First-principles data

Calculations on monoclinic CsGe in C2/c, #15 with HSE06 yield a theoretical electronic band gap of 1.84 eV.